[r²SCAN] Ba4PbO5 (I4), (001) plane strained biaxially by +2%: out-of-plane strain ε⊥ for the (001) orientation = -1.386 %
[r²SCAN] Mg2CdZnO4 (P-4m2), (001) plane strained biaxially by +1%: out-of-plane strain ε⊥ for the (001) orientation = -1.583 %
[r²SCAN] V2In (I4/mmm), -1% biaxial strain in the (001) plane: out-of-plane strain ε⊥ for the (001) orientation = 0.878 %
[r²SCAN] TiSi4C5 (I-4), (001) plane strained biaxially by +2.4%: out-of-plane strain ε⊥ for the (001) orientation = -2.180 %
[HSE] MgAg2SnS4 (P-42m), -2% biaxial strain in the (001) plane: out-of-plane strain ε⊥ for the (001) orientation = 2.626 %
[r²SCAN] SrMgPtGe2 (I-4m2), (001) plane strained biaxially by +0.75%: out-of-plane strain ε⊥ for the (001) orientation = -0.544 %
[HSE] Mg3BN3 (P4/mmm), (001) plane strained biaxially by +3%: out-of-plane strain ε⊥ for the (001) orientation = -1.071 %
[r²SCAN] SrCr2C2 (I4/mmm), (001) plane strained biaxially by +0.5%: out-of-plane strain ε⊥ for the (001) orientation = -0.360 %
[r²SCAN] Ti2CuPd5 (I4/mmm), (001) plane strained biaxially by -2.4%: out-of-plane strain ε⊥ for the (001) orientation = 2.690 %
[r²SCAN] ordered In0.5Al0.5Sb (P-4m2), (001) plane strained biaxially by +1%: out-of-plane strain ε⊥ for the (001) orientation = -1.035 %
[r²SCAN] kesterite Cu2ZnGeTe4, (001) plane strained biaxially by -0.5%: out-of-plane strain ε⊥ for the (001) orientation = 0.553 %
[r²SCAN] BaMgZrSe4 (P4/nbm), (001) plane strained biaxially by +1.6%: out-of-plane strain ε⊥ for the (001) orientation = -0.505 %
[r²SCAN] AlBN2 (P-4m2), (001) plane strained biaxially by +2%: out-of-plane strain ε⊥ for the (001) orientation = -1.277 %
[r²SCAN] ordered Cs1.5Rb0.5Te (P-4m2), (001) plane strained biaxially by -0.75%: out-of-plane strain ε⊥ for the (001) orientation = 0.699 %
[r²SCAN] CaAl2Te4 (P4/nbm), (001) plane strained biaxially by -1%: out-of-plane strain ε⊥ for the (001) orientation = 0.367 %
[r²SCAN] tetragonal CaWO4, (001) plane strained biaxially by +0.75%: out-of-plane strain ε⊥ for the (001) orientation = -0.523 %